Simulation summary

the hydrogen interstitial (H_i) in the vicinity of the SiO2–4H-SiC(1-100) interface (2.9 Å into the 4H-SiC from interface 1, bonded to 1 C + 1 Si at charge +1, bonded to 3 Si at charge -1) was studied in HSE (remark: one site in one model; its depth differs with its charge; this method missed its lab check), where its thermodynamic transition level ε(+1/-1) relative to the 4H-SiC valence band maximum equals 1.90 eV, its +1/-1 defect level measured down from the conduction-band bottom of 4H-SiC equals 1.24 eV, its defect level (+1/-1) above EV of a-SiO2 equals 4.05 eV and its Ec − E(+1/-1), amorphous SiO2 equals 3.42 eV.